crystal  space group  case  method  result
monoclinic Hf₂ZrSnS₈  Pm, no. 6  2D sheet, 2-layer stack  TM  calculated bandgap 1.0 eV
hexagonal Co₇Ge₄  P6̄m2, no. 187  neutral native Co interstitial (Coᵢ), 33-atom supercell, Co-rich conditions  PET-OMat-S (machine-learned potential)  energy of formation -0.3 eV